Computed values

## MgScAlO$_4$ in R3m, rhombohedral
HSE06 results
calculated electronic band gap: 6.12 eV